First-principles data

Q: What does HSE06-D3(BJ)//r2SCAN+rVV10 give for the reaction O-H* + O-Sn(NMe2)3* → (O)2Sn(NMe2)2* + HNMe2 (later ligand exchange; following O-H* + Sn(NMe2)4 → O-Sn(NMe2)3* + HNMe2; the grafted Sn is bonded to one O and one OH of the surface) on hydroxylated rutile SnO2(110) at terminal and bridging OH coverages of 4.7 and 4.7 per nm² (1.29 nm² surface cell) (remark: not checked against measurements; other bonds change too; sensitive to the slab's thickness)?
A: The reaction energy to the separated products is 0.68 eV, the reaction energy to the adsorbed products, before desorption is -0.14 eV and the energy required to desorb the gaseous product is 0.82 eV.

Q: What does r2SCAN on r2SCAN+rVV10 geometries give for a surface Ge atom (bonded to 3 Ge, and to Cl of the adsorbate; 0.5 Å below the adsorbate-free surface's top heavy atom) beside reacted SiH2Cl2 (split into ClH2Si (on Ge) and Cl (on Ge)) on p(2×2) asymmetric-dimer reconstruction of clean Ge(100) (adsorbed at a surface density of 0.78 × 10¹⁴ per cm²) (remark: other products may be lower)?
A: The ground-state Bader charge of Ge is 0.43 e and the Bader charge on Ge in the core-hole state, including the charge of the hole is 0.18 e.